Simulation summary

SiO2/Si(001) under 1.5% biaxial compressive strain, Si atom (bonded to 4 O at 1.59 to 1.64 Å; 4.6 Å from the defect's centre; 5.4 Å into the amorphous SiO2 from the other interface) at interstitial H (charge +1; 4.8 Å into the amorphous SiO2 from the interface) in a stack; HSE06 ΔSCF (remark: atoms' shifts narrowly missed their lab check; one small model of the interface; the frozen core made Si's shifts 12% too large in test molecules; includes this model's interface dipole); Si 2p CLS vs. the average BE inside defect-free Si: 5.04 eV